Computed values

| Formula | Case | Theory | Remark | C_Q(¹⁷O) [MHz] |
|---|---|---|---|---|
| amorphous In-Ga-Zn-O (In:Ga:Zn = 2:3:1) | O atom (bonded to 1 In and 3 Ga; 3.13 Å from the defect) at an O vacancy (charge 0; the missing O was bonded to 1 In and 2 Ga; nearest metals Ga at 1.5 Å, In at 1.9 Å, Ga at 2.4 Å, Ga at 3.3 Å and Ga at 3.7 Å) | HSE06 on r2SCAN geometries | such values missed their lab check; a learned potential made the glass | -3.33 |